4H-SiC, Cl substitutional on C complexed with a Si vacancy (ClC–VSi), at the h site of C and the k site of Si, spin moment 1 μB in charge state 0 and 0 μB in charge state -1 by HISS + one-dimensional multiphonon theory with HSE06 coupling (remark: from an extrapolated curve; other routes probably dominate; such values missed their lab check badly, and real capture can be far faster) → hole-capture cross section of the -1 charge state at 300 K, direct multiphonon process 5.2e-23 cm²
HfZrO4 in Pc, Al on Zr's site next to interstitial H, net spin 1 μB at charge +1 and 0 μB at charge 0 by r²SCAN + one-dimensional multiphonon theory with HSE06 coupling (remark: the same atoms are lower as another defect; one charge would lose its carrier to a band; the host also self-traps holes; from an extrapolated curve; such values missed their lab check badly, and real capture can be far faster) → hole-capture cross section of the 0 charge state at 300 K, direct multiphonon process 5.4e-21 cm²